compound  space group  case  method  energy relative to the unstrained cell [meV/atom]  mean in-plane stress, positive in tension [GPa]
rhombohedral AlZnScO4  R3m  biaxially strained by -3% in the (0001) plane  DFT (PBEsol)  20.64  -10.80